Q: What does HSE03 give for Ge substituting for Ga (site 2 of 2) in Ga3Al2B3P8 [P222] (1 in 6) (remark: doubtful)?
A: The total magnetic moment per cell is 0.000 μB and the largest local magnetic moment (spin contribution) is 0.000 μB.

Q: What does OFR2 give for a neutral Sb vacancy (site 2 of 3) in Ga3AsSb2 [Pmm2] (24-atom cell) (remark: doubtful)?
A: The total magnetic moment per cell is 0.446 μB and the largest local magnetic moment (spin contribution) is 0.055 μB.

Q: What does AM05 give for a neutral P vacancy (site 1 of 3) in In8P3As5 [R3m] (48-atom cell) (remark: doubtful)?
A: The total magnetic moment per cell is 0.455 μB and the largest local magnetic moment (spin contribution) is 0.076 μB.

Task: estimate the WC result for neutral V_Ge in Cs₂GeAs₂ [Ibam] (supercell size: 30 atoms) (remark: doubtful: the moment doesn't fit the electron count, so bands are partly filled on this k-mesh).
Answer: total magnetic moment per cell 3.821 μB and largest local magnetic moment (spin contribution) 0.744 μB

Task: estimate the BEEF-vdW result for a neutral Mn vacancy (site 2 of 2) in MgMn2P2O8F2 [P1] (30-atom cell).
Answer: total magnetic moment per cell 9 μB and largest local magnetic moment (spin contribution) 2.805 μB

Q: What does TPSS give for Sn_As in NaScAs₂O₇ [C2] (x_Sn = 25%)?
A: The total magnetic moment per cell is 1 μB and the largest local magnetic moment (spin contribution) is 0.609 μB.

Task: estimate the DFT-LDA result for Ge substituting for Ga (site 1 of 2) in CdGa2Se2Te2 [P1] (1 in 10) (remark: doubtful: the moment doesn't fit the electron count, so bands are partly filled on this k-mesh).
Answer: total magnetic moment per cell 0.862 μB and largest local magnetic moment (spin contribution) 0.091 μB

Q: What does DFT (r2SCAN) give for P_O (site 2 of 3) in SrSnO₃ [P2₁/m] (sublattice concentration 1/18)?
A: The total magnetic moment per cell is 1 μB and the largest local magnetic moment (spin contribution) is 0.491 μB.